HSE06 on r2SCAN geometries gives an O atom (bonded to 3 In and 1 Ga; to 2 In and 1 Ga without the defect; 2.91 Å from the defect) at an O vacancy holding one H (charge +1; as H on metal; the missing O was bonded to 1 In and 2 Ga; nearest metals In at 1.6 Å, Ga at 1.9 Å, Ga at 3.2 Å, In at 3.2 Å and Ga at 3.3 Å) in non-crystalline In-Ga oxide of metal composition In:Ga = 2:1 (remark: such values missed their lab check; a learned potential made the glass; includes a lasting rearrangement of the glass) an oxygen-17 quadrupolar coupling C_Q of 2.34 MHz.
r2SCAN predicts that an O atom (bonded to 1 In, 1 Ga and 1 Zn; 3.52 Å from the defect) at interstitial H (charge -1; as a hydroxyl; nearest metals Ga at 2.4 Å, In at 2.5 Å, In at 2.8 Å, In at 3.0 Å and In at 3.6 Å) in amorphous 3:2:1 indium-gallium-zinc oxide (remark: such values missed their lab check; a learned potential made the glass; it may ionize in a larger cell; metals trap two of the electrons, and in HSE06 such forms are almost never as stable as charge +1) has an oxygen-17 quadrupolar coupling C_Q of 3.96 MHz and an asymmetry parameter η of the electric field gradient tensor of 0.64.
LAK on r2SCAN geometries predicts that an O atom (bonded to 3 Ga at 1.86 to 1.90 Å) (the higher in coupling of 2 such) in non-crystalline Ga-Zn oxide of metal composition Ga:Zn = 1:1 (non-defective cell, melt-quench realization 3) (remark: such values missed their lab check; a learned potential made the glass) has an oxygen-17 quadrupolar coupling C_Q of 5.86 MHz.
HSE06 on r2SCAN geometries gives an O atom (bonded to 2 In and 2 Ga; 2.41 Å from the defect) at an O vacancy (charge +2; the missing O was bonded to 1 In and 2 Ga; nearest metals Ga at 1.8 Å, In at 2.1 Å, Ga at 2.6 Å, Ga at 3.2 Å and In at 3.3 Å) in non-crystalline In-Ga oxide of metal composition In:Ga = 1:2 (remark: such values missed their lab check; a learned potential made the glass; includes a lasting rearrangement of the glass) an oxygen-17 quadrupolar coupling C_Q of 2.43 MHz.